According to HSE06, CuSiF$_6$ (copper silicofluoride) in P$\bar{1}$, #2 has a net magnetic moment μ of 0.12 μB per atom.
At the r²SCAN level, the point defect $\mathrm{Ag_{In}}$ in In$_2$Si$_2$O$_7$ (indium pyrosilicate) in C2/m, #12 (1 in 6) shows a total spin magnetic moment of the cell of 2 μ_B and a maximum site-projected spin moment of 0.804 μ_B.
According to HSE06, L10 CuAu in P4/mmm, #123 has an average DOS within approximately ±0.4 eV of the Fermi level of 0.215 states/eV per atom.
According to r²SCAN, the (0001) face of Al$_2$CuAg$_2$ in R$\bar{3}$m, #166 (10.7 Å film) (remark: doubtful) has an E$_{vac}$ − E$_F$ of 4.59 eV.
At the PET-OMat-S (machine-learned potential) level, the (010) face of La$_4$N$_2$SSe$_2$ in C2/m, #12 (4.0 Å film) shows a specific surface energy of 0.56 J m⁻².
According to PBEsol, the (100) face of Ga$_3$Mn$_2$Ti in Cmmm, #65 (3.8 Å film) (remark: doubtful) has a calculated band gap of 0.00 eV.
According to HSE06, the (0001) face of Mo$_2$W$_4$Ta$_3$ in P$\bar{3}$m1, #164 (16.5 Å film) has an average DOS within approximately ±0.2 eV of the Fermi level of 0.552 states/eV per atom.
According to SevenNet-0 (machine-learned potential), the (100) face of NiScSi$_3$ in Cmmm, #65 (7.6 Å film) has a specific surface energy of 1.12 J m⁻².
According to PBEsol, the point defect $\mathrm{Zn_{Ga}}$ in Al$_3$GaN$_4$ in Cc, #9 (1 in 4) (remark: doubtful: the moment doesn't fit the electron count, so bands are partly filled on this k-mesh) has a total spin magnetic moment of the cell of 0.628 μ_B and a maximum site-projected spin moment of 0.127 μ_B.
At the HSE06 level, a sheet of AgCrP$_2$S$_6$ (silver chromium thiophosphate) in P2/c, #13 (2 layers) (remark: not the ground state) shows a net magnetic moment μ of 0.30 μB per atom.
At the r²SCAN level, the (11$\bar{2}$0) face of Cu$_2$Pt$_2$Co in R3m, #160 (4.0 Å film) shows a specific surface energy of 2.01 J m⁻².
According to HISS, the point defect $\mathrm{v_{Y}}$[0] in Al$_3$Zn$_2$NiY$_3$ in P$\bar{6}$2m, #189 (27-atom cell) has an average DOS within approximately ±0.4 eV of the Fermi level of 0.466 states/eV per atom.